## orthorhombic TaRhGe (space group Pnma)
HSE06 hybrid DFT results
D(E) averaged from about 0.4 eV below to about 0.4 eV above EF: 0.214 states/eV per atom

## CsLiCdO2 (space group P-1), (010) surface, 5.6 Å film
GGA-PBEsol results
calculated bandgap energy: 1.51 eV